[r²SCAN] amorphous InGaZnO4 (cooled at 3 K/ps), O atom (bonded to 3 In and 1 Ga; 4.00 Å from the defect) at interstitial H (charge -1; as H on metal; nearest metals Ga at 1.7 Å, Zn at 1.9 Å, Ga at 2.4 Å, Ga at 2.6 Å and Ga at 3.2 Å) (remark: not checked against measurements; a learned potential made the glass; usually not the lowest form at this charge; without the cell's charged background, about 0.2 eV higher per unit of positive charge; with the core hole its sign may differ): initial-state O 1s binding-energy shift (relative to its element's mean in the defect-free film) = 0.82 eV, initial-state O 1s binding-energy shift (relative to the same atom without the defect) = -0.03 eV